DFT results

| Crystal | Symmetry | Functional | Formation energy [eV per atom] | observed |
|---|---|---|---|---|
| Hf2Os3Sb2 | R3m | rev-vdW-DF2 | -0.25 | - |
| Ag2Ba3O5Br | #123 | r2SCAN+rVV10 | -1.78 | - |
| NaMnH3 | #12 | DFT-r2SCAN | -0.15 | - |
| AgNi3O4 | #65 | r2SCAN+U | -0.89 | - |
| TiTa3C4 | I4/mmm | DFT-r2SCAN | -0.81 | - |
| Cs2LiInCl6 | #164 | r2SCAN+rVV10 | -2.04 | - |
| triclinic Mg2B2O5 | - | DFT-r2SCAN | -2.85 | - |
| Mg6Ni3Cu | #155 | DFT-r2SCAN | -0.03 | - |
| Sr2NiWO6 | I4/m | r2SCAN+U | -2.63 | - |
| BiAu3I4Br2 | #2 | r2SCAN+rVV10 | -0.27 | - |
| FeF3 | #62 | r2SCAN+U | -2.64 | FeF3 (trigonal, R-3c): formation enthalpy = -1042 kJ/mol |
| AsCl5 | #141 | r2SCAN+D3 | -0.59 | - |
| NaPbLuF6 | #143 | PBE0 | -3.32 | - |
| Ba2SrMoO6 | #14 | DFT-r2SCAN | -2.87 | - |
| TiRh3 | #194 | DFT-PBE | -0.61 | - |
| BaLaSc2O5 | #123 | DFT-PBE | -3.22 | - |